DFT results

formula; symmetry; case; method; remark; energy of substitution [eV]
W; Im-3m, #229; point defect Gd_W, 1 of 32 replaced; r²SCAN; doubtful; 2.55